DFT results

LDA run on hexagonal Y2O3 (P-3m1, #164) finished: mean clamped-ion dielectric constant = 4.464; vs measured: Y2O3 (Ia-3): electronic permittivity = 3.64
GGA-PBEsol run on trigonal GaB2N2P (P3m1, #156) (remark: doubtful) finished: mean clamped-ion dielectric constant = 7.172, mean long-wavelength refractive index = 2.678
GGA-PBEsol run on trigonal GaAlPAs (P3m1, #156), -1% equibiaxial strain in (0001) (remark: doubtful) finished: mean clamped-ion dielectric constant = 10.35, mean long-wavelength refractive index = 3.217
LDA run on trigonal ScAl3N4 (P3m1, #156) finished: mean clamped-ion dielectric constant = 5.306, mean long-wavelength refractive index = 2.303, ne − no = -0.007
LDA run on BaTiO3 (Amm2), +1.5% biaxial strain in the (001) plane, other dimensions held finished: mean clamped-ion dielectric constant = 5.518, mean long-wavelength refractive index = 2.349; vs measured: unstrained BaTiO3 (P4mm): electronic permittivity = 5.8 (square of refractive index); unstrained BaTiO3 (orthorhombic, Amm2): refractive index = 2.395 (at 589 nm, least principal value)
GGA-PBE run on orthorhombic GeZnO2 (Cmmm, #65) (remark: doubtful) finished: mean clamped-ion dielectric constant = 6.361, mean long-wavelength refractive index = 2.522
GGA-PBEsol run on tetragonal GaAlP2 (P-4m2, #115) finished: mean clamped-ion dielectric constant = 9.628
GGA-PBE run on half-Heusler TiNiSi, under uniaxial strain of +1.6% in the [111] direction (remark: doubtful) finished: mean clamped-ion dielectric constant = 21.81, mean long-wavelength refractive index = 4.670
GGA-PBE run on InGa2Al3As6 (P31m) (remark: doubtful) finished: mean clamped-ion dielectric constant = 12.06, mean long-wavelength refractive index = 3.473
GGA-PBEsol run on BeCdSeTe (P3m1) (remark: doubtful) finished: mean clamped-ion dielectric constant = 7.419, mean long-wavelength refractive index = 2.724
GGA-PBEsol run on tetragonal BaLiAgGeSe4 (I-4, #82), uniaxial [001] strain of +3%, laterally clamped (remark: doubtful) finished: mean clamped-ion dielectric constant = 7.036, mean long-wavelength refractive index = 2.653
GGA-PBEsol run on zinc-blende ZnSe (F-43m, #216), under uniaxial strain of +1% in the [111] direction (remark: doubtful) finished: mean clamped-ion dielectric constant = 7.456, mean long-wavelength refractive index = 2.731; vs measured: unstrained ZnSe (F-43m): refractive index = 2.43 (IR window material); unstrained ZnSe (cubic, F-43m): electronic permittivity = 5.9